DFT results

Crystal	Space group	Theory	Result
(100)-oriented Cl2 H6 Li3 O6 Sb1 surface	No. 5	r2SCAN+rVV10	surface energy γ 0.30 J/m²
Mg3In2Cl8	P63/mmc	HSE06	calculated minimum direct energy gap 3.87 eV